First-principles data

- C_Si substitutional defect near the SiO2-on-4H-SiC polar-face interfaces (model 3), SiO2 on carbon-face (000-1) 4H-SiC, site in the SiC 1.6 Å away from interface 2, with 4 nearest-neighbour C: TASK (remark: one site in one model; includes a wider rearrangement of the stack; the same calculation in HSE06 missed its lab check) 0/-2 CTL referenced to the 4H-SiC VBM 2.86 eV